{"formula": "AgBa2O4", "sg": "#139", "case": "(001) face, 6.4 Å thin film", "xc": "DFT-PBEsol", "remark": "doubtful: the average over energy may be far from the value at the Fermi level itself, and can even change the other way", "electronic density of states near the Fermi level (within about 0.2 eV) [states/eV per atom]": 0.559}
{"formula": "ScGe", "case": "(001) thin film, t ≈ 10 Å, outermost Sc atoms replaced with Zr", "xc": "DFT-HSE06", "electronic density of states near the Fermi level (within about 0.2 eV) [states/eV per atom]": 0.330}